ordered Al1.5Ga0.5S2Se [Cm]
functional: HSE06
mean atomic volume: 24.8 A^3/atom

BaSiO3 [P212121]
functional: r2SCAN
mean atomic volume: 16.1 A^3/atom

SrCAs2 [R-3m]
functional: LDA
mean atomic volume: 31.8 A^3/atom

IrSb [P63/mmc]
functional: MACE-MPA-0 (machine-learned potential)
mean atomic volume: 19.8 A^3/atom